## sodium tetrafluoroaurate(III) (space group I4/mcm, #140), neutral fluorine self-interstitial, 24-atom cell, from the pure elements
r²SCAN+D3(BJ) results
remark: doubtful: it includes the strain energy of another functional's geometry
defect formation energy: 0.55 eV

## lanthanum hexaboride (space group Pm-3m, #221), neutral lanthanum self-interstitial, 28-atom cell, La-rich
PBEsol results
defect formation energy: 10.50 eV

## Br6CsRbTe (space group F-43m, #216), neutral missing rubidium atom, 36-atom cell, from the pure elements
SevenNet-l3i5+D3(BJ) (machine-learned potential) results
defect formation energy: 3.90 eV

## CCsN (space group Amm2, #38), neutral missing nitrogen atom, 36-atom cell, from the pure elements
PBEsol results
defect formation energy: 5.44 eV